First-principles data

Within PET-MAD-S 1.6 (machine-learned potential), CsMgF3 (Pm-3m) (+0.8% biaxial strain in the (001) plane) is found to have an E_strain of 0.667 meV/atom and an average in-plane stress (tensile positive) of 0.899 GPa.

Within PET-MAD-S 1.6 (machine-learned potential), Pt3TiSi4 (Pm, no. 6) (under biaxial strain of +3% in the (001) plane, other dimensions fixed) is found to have an E_strain of 26.16 meV/atom and an average in-plane stress (tensile positive) of 8.498 GPa.

Within PET-MAD-S 1.6 (machine-learned potential), TiZrPb2O6 (I4mm, no. 107) (biaxial ε∥ = -1.6%, (001) plane) is found to have an E_strain of 4.152 meV/atom and an average in-plane stress (tensile positive) of -2.663 GPa.

NiCo2Fe (P4/mmm, no. 123) (biaxial ε∥ = -0.5%, (100) plane) was studied in PET-OMat-S (machine-learned potential), where its E_strain equals 0.274 meV/atom and its average in-plane stress (tensile positive) equals -0.890 GPa.